First-principles data

Measurements on the (110) surface of InAs (F-43m) find a surface energy of 0.43 J/m² (single crystal, (110) face, indentation). At the r²SCAN+rVV10 level, the (110) zinc-blende InAs surface shows a specific surface energy of 0.69 J/m2.

According to DFT (r2SCAN), the (010) surface of wurtzite-derived Zn2SbN3 in Cmc21 has a specific surface energy of 1.34 J/m2.

According to DFT (PBEsol), the (100) V5GeSi2 surface in I4/mcm, tetragonal has a specific surface energy of 2.79 J/m2.

At the DFT (r2SCAN) level, the (10-10) Mo3BaSe3 surface in P63/m, hexagonal shows a specific surface energy of 0.38 J/m2.

According to DFT (r2SCAN), the (331) In2Ag surface in Fm-3m, cubic has a specific surface energy of 0.63 J/m2.

At the DFT (r2SCAN) level, the (001) surface of Ag2CdSiO4 in I-4 shows a specific surface energy of 0.62 J/m2.

According to DFT (r2SCAN), the (100) NiPrSi2 surface in Cmcm, orthorhombic (nonmagnetic calculation) has a specific surface energy of 1.55 J/m2.

According to DFT (r2SCAN), the (103) Ga2Th surface in I41/amd, tetragonal has a specific surface energy of 1.41 J/m2.